Calculated properties

Task: estimate the DFT (r2SCAN) result for a neutral Zn vacancy in Mg4Zn3 in P6/mmm (42-atom cell).
Answer: average outward movement of the atoms coordinating the defect site -0.051 Å and largest atomic shift in the host crystal 0.051 Å

Task: estimate the DFT (r2SCAN) result for a neutral tin vacancy defect (VSn) (next to 6 As) in trigonal Sn<sub>2</sub>AsTe in P-3m1, #164 (supercell of 36 atoms).
Answer: average outward movement of the atoms coordinating the defect site 0.087 Å and largest atomic shift in the host crystal 0.129 Å

Q: What does DFT (r2SCAN) give for a neutral silver vacancy defect (VAg) (site 1 of 2) in tetragonal Ag<sub>2</sub>HgI<sub>4</sub> in I-4, #82 (supercell of 35 atoms)?
A: The average outward movement of the atoms coordinating the defect site is -0.127 Å and the largest atomic shift in the host crystal is 0.143 Å.

Task: estimate the DFT (r2SCAN) result for a neutral carbon vacancy defect (VC) (site 2 of 4) in triclinic ordered Si<sub>3.5</sub>Ge<sub>1.5</sub>C<sub>2</sub> in P1, #1 (supercell of 28 atoms).
Answer: average outward movement of the atoms coordinating the defect site -0.227 Å and largest atomic shift in the host crystal 1.358 Å

Q: What does DFT (r2SCAN) give for a neutral aluminum vacancy defect (VAl) in tetragonal Y<sub>2</sub>PtAl in P4/mmm, #123 (supercell of 32 atoms)?
A: The average outward movement of the atoms coordinating the defect site is -0.024 Å and the largest atomic shift in the host crystal is 0.088 Å.

Q: What does DFT (r2SCAN) give for neutral vanadium on the chromium site in rhombohedral V<sub>2</sub>CrGaO<sub>6</sub> in R3, #146 (supercell of 40 atoms)?
A: The average outward movement of the atoms coordinating the defect site is 0.015 Å and the largest atomic shift in the host crystal is 0.025 Å.

Task: estimate the DFT (r2SCAN) result for neutral hafnium on the titanium site (HfTi) in rhombohedral Hf<sub>2</sub>Ti<sub>3</sub>Rh in R-3m, #166 (supercell of 24 atoms).
Answer: average outward movement of the atoms coordinating the defect site 0.034 Å and largest atomic shift in the host crystal 0.052 Å

Task: estimate the DFT (PBEsol) result for neutral vanadium on the iron site in tetragonal FeVO<sub>4</sub> in I-4m2, #119 (supercell of 24 atoms).
Answer: average outward movement of the atoms coordinating the defect site -0.108 Å and largest atomic shift in the host crystal 0.108 Å

Q: What does DFT (r2SCAN) give for a neutral scandium vacancy defect (Va<sub>Sc</sub>) in cubic ScVF<sub>6</sub> in Fm-3m, #225 (supercell of 32 atoms)?
A: The average outward movement of the atoms coordinating the defect site is 0.201 Å and the largest atomic shift in the host crystal is 0.201 Å.

Task: estimate the DFT (PBEsol) result for a neutral Al-on-Ti antisite in Ti2MnPt2PdAl2 in P-4m2 (32-atom cell).
Answer: average outward movement of the atoms coordinating the defect site -0.010 Å and largest atomic shift in the host crystal 0.056 Å

Task: estimate the rVV10 result for a neutral sulfur vacancy defect (VS) (site 1 of 7) in triclinic ZrSn<sub>3</sub>S<sub>7</sub>Se in P1, #1 (supercell of 24 atoms).
Answer: average outward movement of the atoms coordinating the defect site 0.072 Å and largest atomic shift in the host crystal 0.431 Å

Task: estimate the DFT (r2SCAN) result for a neutral indium vacancy defect (VIn) (site 3 of 3) in trigonal Au<sub>7</sub>In<sub>6</sub>Sb<sub>2</sub> in P-3m1, #164 (supercell of 45 atoms).
Answer: average outward movement of the atoms coordinating the defect site -0.102 Å and largest atomic shift in the host crystal 0.349 Å

Task: estimate the DFT (r2SCAN) result for a neutral arsenic vacancy defect (VAs) (site 1 of 2) in monoclinic TaNb<sub>3</sub>As<sub>2</sub>P<sub>2</sub> in C2, #5 (supercell of 32 atoms).
Answer: average outward movement of the atoms coordinating the defect site 0.003 Å and largest atomic shift in the host crystal 0.047 Å

Task: estimate the DFT (r2SCAN) result for a neutral Pd-on-Rh antisite in LaRhPd2Al4 in R-3m (32-atom cell).
Answer: average outward movement of the atoms coordinating the defect site 0.025 Å and largest atomic shift in the host crystal 0.029 Å

Q: What does hybrid DFT (HSE06) give for a neutral S-on-Se antisite (next to 1 Hg and 3 Zn) in HgZn2SSe2 in P3m1 (24-atom cell)?
A: The average outward movement of the atoms coordinating the defect site is -0.081 Å and the largest atomic shift in the host crystal is 0.130 Å.

Task: estimate the DFT (r2SCAN) result for a neutral Pb vacancy (4-fold site) in PtPb3Bi in P42/mnm (40-atom cell).
Answer: average outward movement of the atoms coordinating the defect site 0.082 Å and largest atomic shift in the host crystal 0.343 Å

Task: estimate the DFT (r2SCAN) result for a neutral Sr vacancy (12-fold site) in Sr6ZnIn in C2/m (32-atom cell).
Answer: average outward movement of the atoms coordinating the defect site -0.078 Å and largest atomic shift in the host crystal 0.329 Å

Q: What does DFT (r2SCAN) give for a neutral In-on-Ga antisite (site 2 of 3) in In4Ga3AlSb8 in Pm (32-atom cell)?
A: The average outward movement of the atoms coordinating the defect site is 0.117 Å and the largest atomic shift in the host crystal is 0.137 Å.

Task: estimate the DFT (r2SCAN) result for neutral germanium on the arsenic site (GeAs) in orthorhombic Cs<sub>2</sub>GeAs<sub>2</sub> in Ibam, #72 (supercell of 30 atoms).
Answer: average outward movement of the atoms coordinating the defect site -0.008 Å and largest atomic shift in the host crystal 0.091 Å

Task: estimate the r2SCAN+rVV10 result for a neutral Te vacancy (site 5 of 7) in WV3SeTe7 in Cm (36-atom cell).
Answer: average outward movement of the atoms coordinating the defect site 0.317 Å and largest atomic shift in the host crystal 1.299 Å

Q: What does DFT (r2SCAN) give for a neutral zirconium vacancy defect (VZr) (next to 4 C and 2 N) in tetragonal HfZr<sub>3</sub>CN<sub>3</sub> in P4mm, #99 (supercell of 32 atoms)?
A: The average outward movement of the atoms coordinating the defect site is 0.075 Å and the largest atomic shift in the host crystal is 0.160 Å.

Task: estimate the DFT (r2SCAN) result for a neutral oxygen vacancy defect (VO) (site 1 of 4) in orthorhombic W<sub>2</sub>ReO<sub>9</sub> in Cmmm, #65 (supercell of 24 atoms).
Answer: average outward movement of the atoms coordinating the defect site 0.238 Å and largest atomic shift in the host crystal 0.254 Å

Task: estimate the DFT (r2SCAN) result for a neutral manganese vacancy defect (VMn) in tetragonal MnNi<sub>5</sub>P in P4/mmm, #123 (supercell of 28 atoms).
Answer: average outward movement of the atoms coordinating the defect site -0.045 Å and largest atomic shift in the host crystal 0.067 Å

Task: estimate the DFT (PBEsol) result for neutral bismuth on the calcium site (BiCa) (site 2 of 2) in tetragonal Ca<sub>8</sub>AuBi<sub>5</sub> in I-4, #82 (supercell of 28 atoms).
Answer: average outward movement of the atoms coordinating the defect site -0.021 Å and largest atomic shift in the host crystal 0.268 Å